Computed values

## wurtzite GaN [P63mc], O on N's site next to a vacancy of Ga, charge -1, spin 1/2, about C1 symmetry, nucleus: Ga with 4 N at 1.92 to 1.95 Å, 1.93 Å from the atom with the most spin
PBEsol on HSE06 geometries results
remark: the isotropic part lacks core polarization
A_iso(⁶⁹Ga): -72.1 MHz
b(⁶⁹Ga) (axial hf term, A∥ = a + 2b): 3.15 MHz